When Pt incorporated on the Ga sublattice in InGaZnO4 (#10) (Ga and Zn ordered in rows, charge +2, spin 1/2, about C1 symmetry, nucleus: In with 6 O at 2.13 to 2.25 Å, 3.68 Å from the atom with the most spin) is calculated with PBEsol on HSE06 geometries (remark: the sign means little, as η is near 1), the quadrupole coupling eQVzz/h of ¹¹⁵In is 150 MHz.
We ran r2SCAN on HSE06 geometries on a complex of an In vacancy and Zn incorporated on the In sublattice in c-In2O3 (charge -1, spin 1/2, on the In site with 6 O at a mean 2.18 Å and the In site with 6 O at a mean 2.19 Å, about C1 symmetry, nucleus: In with 5 O at 2.09 to 2.20 Å, 3.36 Å from the atom with the most spin) and found that its quadrupole coupling eQVzz/h of ¹¹⁵In is 298 MHz and its net spin on the atom (in its Voronoi cell) is 0.000 electrons.